atomic H on SiCl-precovered Rh(111) (7.0 SiCl/nm²), in-plane cell area 1.01 nm² by rev-vdW-DF2 => shortest bond from adsorbate H to surface Rh 1.82 Å